Computed values

| Compound | Space group | System | Functional | Computed band gap [eV] |
|---|---|---|---|---|
| MgZnGa | P-6m2 | (11-20) surface, 6.5 Å film | HSEsol | 0.0 |